DFT results

Formula, Symmetry, Case, Method, Remark, Result, measured
Pd2Si, P4/nmm, -, hybrid DFT (HSE06), doubtful: it includes the strain energy of another functional's geometry, heat of formation -0.79 eV/atom, Pd2Si (P-62m): formation enthalpy -240 kJ/mol (298 K)
WTiSiGe3, C2, "neutral vacancy on the Ge sublattice (next to 7 Ge, 2 Si, 2 Ti and 3 W), 36-atom supercell, referenced to the pure elements", DFT (PBEsol), -, defect formation enthalpy ΔHf 0.85 eV, -
ordered NbWS1.5Se2.5, Pm, "P atom occupying a Se lattice site (site 1 of 5), 1 in every 10 substituted", SCAN+rVV10, -, DOS within ~0.4 eV of EF 0.417 states/eV per atom, -
MgV2P2O10, C2/m, "neutral P interstitial, 30-atom cell, from the pure elements", DFT (r2SCAN), -, defect formation enthalpy ΔHf 1.01 eV, -